| compound | space group | system | functional | result |
|---|---|---|---|---|
| gallium aluminum antimonide GaAl₆Sb₇ | R3m | neutral Sb vacancy (site 6 of 7), periodic cell with 42 atoms | DFT-HSE06 | calculated HOMO-LUMO energy gap ΔEHL 0.000 eV |
| Ti₃Si₅C₈ | P3m1 | P substitutional on Si (site 1 of 5), x_P = 5% | DFT-HSE06 | calculated HOMO-LUMO energy gap ΔEHL 0.000 eV; highest spin moment of any atom 0.057 μB |